{"compound": "trigonal ZnHfN2", "space_group": "P3m1", "system": "neutral point defect V_Zn", "method": "r2SCAN", "vacancy-induced change in total magnetic moment [μ_B]": 0.00}
{"compound": "tetragonal Sm5Bi4Te", "space_group": "I4/m", "system": "neutral point defect V_Te", "method": "r2SCAN+rVV10", "remark": "4f moments left out", "vacancy-induced change in total magnetic moment [μ_B]": 0.00}
{"compound": "SrMg2N2", "space_group": "P-3m1", "system": "neutral Mg vacancy", "method": "r2SCAN", "vacancy-induced change in total magnetic moment [μ_B]": 1.96}
{"compound": "trigonal CaMg2N2", "space_group": "P-3m1", "system": "neutral point defect V_N", "method": "r2SCAN", "vacancy-induced change in total magnetic moment [μ_B]": 1}
{"compound": "monoclinic NaCaPt2Ge", "space_group": "C2", "system": "neutral point defect V_Ca", "method": "r2SCAN", "vacancy-induced change in total magnetic moment [μ_B]": 0.00}
{"compound": "monoclinic Tl2Hg3Te4", "space_group": "C2/c", "system": "neutral point defect V_Hg", "method": "r2SCAN+rVV10", "vacancy-induced change in total magnetic moment [μ_B]": 0.00}
{"compound": "orthorhombic Zr3WN6", "space_group": "Cmc2_1", "system": "neutral point defect V_W", "method": "r2SCAN+rVV10", "vacancy-induced change in total magnetic moment [μ_B]": 0.00}
{"compound": "monoclinic SrYO", "space_group": "C2/m", "system": "neutral point defect V_O", "method": "r2SCAN+rVV10", "vacancy-induced change in total magnetic moment [μ_B]": 0.00}